DFT results

## hexagonal cesium copper trichloride (CsCuCl3) (P63/mmc)
PBEsol results
lattice parameter a: 7.021 Å
lattice constant c: 5.870 Å
crystal density: 4.013 g/cc
average nearest-neighbor distance: 2.636 Å
expt.: a = 7.245, c = 6.15 Å (α, hexagonal perovskite, 466 K)